{"formula": "RbP", "sg": "P212121", "xc": "DFT-r2SCAN", "E_form [eV/atom]": -0.52}
{"formula": "AuAgBr2", "sg": "#5", "xc": "DFT-r2SCAN", "E_form [eV/atom]": -0.28}
{"formula": "Sc2TcAg2", "sg": "I4/mmm", "xc": "DFT-r2SCAN", "E_form [eV/atom]": -0.27}
{"formula": "Co3Ge7", "sg": "#229", "xc": "DFT-r2SCAN", "E_form [eV/atom]": 0.04}
{"formula": "Sr3(BO3)2", "sg": "R-3c", "xc": "DFT-r2SCAN", "E_form [eV/atom]": -3.10}
{"formula": "NaPtH3", "sg": "Pm-3m", "xc": "DFT-r2SCAN", "E_form [eV/atom]": -0.37}
{"formula": "LiOH·H2O", "sg": "C2/m", "xc": "r2SCAN+D4", "E_form [eV/atom]": -1.38, "experimental value": "formation enthalpy = -788 kJ/mol for LiOH(H2O), or -1.36 eV/atom"}
{"formula": "Ga2Zn2Ca", "sg": "#139", "xc": "DFT-r2SCAN", "E_form [eV/atom]": -0.37}
{"formula": "PtK2H4", "sg": "#136", "xc": "r2SCAN+rVV10", "E_form [eV/atom]": -0.47}
{"formula": "Ni2Po2F", "sg": "#166", "xc": "DFT-r2SCAN", "E_form [eV/atom]": -0.52}
{"formula": "CdZn2TeO6", "sg": "R3", "xc": "DFT-r2SCAN", "E_form [eV/atom]": -1.36}
{"formula": "GaCuPd2", "sg": "#63", "xc": "DFT-r2SCAN", "E_form [eV/atom]": -0.50}
{"formula": "Be3AgLuS5", "sg": "#160", "xc": "DFT-r2SCAN", "E_form [eV/atom]": -1.26}
{"formula": "Zr2S3Cl", "sg": "#156", "xc": "rev-vdW-DF2", "E_form [eV/atom]": -1.67}
{"formula": "IrTe2", "sg": "#164", "xc": "r2SCAN+D4", "E_form [eV/atom]": -0.31}
{"formula": "YHfTaO6", "sg": "C2/c", "xc": "DFT-HSE06", "E_form [eV/atom]": -3.44}
{"formula": "LiBaBS3", "sg": "P21/c", "xc": "r2SCAN+rVV10", "E_form [eV/atom]": -1.51}
{"formula": "CdNaF3", "sg": "#148", "xc": "DFT-r2SCAN", "E_form [eV/atom]": -2.64}
{"formula": "α-YSF", "xc": "optB86b-vdW", "E_form [eV/atom]": -3.20}
{"formula": "Rh4H3", "sg": "#227", "xc": "DFT-r2SCAN", "E_form [eV/atom]": 0.07}
{"formula": "BiCa2TlTe4", "sg": "#47", "xc": "r2SCAN+rVV10", "E_form [eV/atom]": -1.09}
{"formula": "Tl2Si2O7", "sg": "#12", "xc": "DFT-r2SCAN", "E_form [eV/atom]": -1.99}
{"formula": "TiPN3", "sg": "#63", "xc": "DFT-r2SCAN", "E_form [eV/atom]": -0.91}
{"formula": "CeAgLiCl6", "sg": "#149", "xc": "r2SCAN+rVV10", "E_form [eV/atom]": -1.88}
{"formula": "AcB2C2", "sg": "#127", "xc": "DFT-r2SCAN", "E_form [eV/atom]": -0.43}
{"formula": "AcKO2", "sg": "#15", "xc": "DFT-r2SCAN", "E_form [eV/atom]": -2.77}
{"formula": "Lu2C3Cl2", "sg": "#139", "xc": "r2SCAN+D4", "E_form [eV/atom]": -0.85}
{"formula": "TlAu3K2", "sg": "#194", "xc": "DFT-PBEsol", "E_form [eV/atom]": -0.15}
{"formula": "AgLaBaCl6", "sg": "#143", "xc": "r2SCAN+rVV10", "E_form [eV/atom]": -2.42}
{"formula": "RhTcYB2", "sg": "#43", "xc": "DFT-r2SCAN", "E_form [eV/atom]": -0.61}
{"formula": "Bi2Ba", "sg": "#227", "xc": "DFT-r2SCAN", "E_form [eV/atom]": -0.67}
{"formula": "SnKH3", "sg": "#8", "xc": "r2SCAN+rVV10", "E_form [eV/atom]": -0.10}